elementary step CCHCHCHCCHC* + * → CHCCHCHCHC* + C* on Ir(111) by r2SCAN+rVV10//rev-vdW-DF2 (remark: the same calculation in rev-vdW-DF2 missed its lab check) => activation energy from the adsorbed reactant 2.00 eV